compound & symmetry & case & functional & result \\
\hline
CeMnGe(001) & No. 129 & Ce-terminated, with Ge beneath & r2SCAN & out-of-plane displacement of outer cerium atoms (positive away from the slab centre) -0.11 Å \\
Ta$_2$V$_2$C$_3$(31$\bar{1}$) & No. 12 & V-terminated, with Ta$_2$C$_3$ beneath & r2SCAN & out-of-plane displacement of outer vanadium atoms (positive away from the slab centre) -0.26 Å \\